Simulation summary

LaY2ScAs4 (P2/m) | r2SCAN+rVV10 | average net Bader charge per La atom 1.63 e | average net Bader charge per Y atom 1.81 e | average net Bader charge per Sc atom 1.71 e | average net Bader charge per As atom -1.74 e
Ta3MoSeS7 (R3m, #160) | r2SCAN+rVV10 | average net Bader charge per Ta atom 1.85 e | average net Bader charge per Mo atom 1.21 e | average net Bader charge per Se atom -0.49 e | average net Bader charge per S atom -0.90 e
Mn4Se5S (C2/m, #12) | DFT (r2SCAN) | average net Bader charge per Mn atom 1.22 e | average net Bader charge per Se atom -0.75 e | average net Bader charge per S atom -1.12 e
Sr3Ga2Al (P2_1/c, #14) | DFT (r2SCAN) | average net Bader charge per Sr atom 1.22 e | average net Bader charge per Ga atom -1.57 e | average net Bader charge per Al atom -0.52 e